DFT results

Zr2TiC3 [C2/m], (10-1) surface by r2SCAN => γ_surf 1.67 J/m^2
Mo2Li2Se3 [P-1], (101) surface plane by r2SCAN (remark: may be polar) => γ_surf 0.45 J/m^2
LaTiN2 [P4/nmm], (101) surface by PBEsol => γ_surf 1.30 J/m^2
cadmium gallate spinel, (331) surface plane by r2SCAN (remark: may be polar) => γ_surf 1.41 J/m^2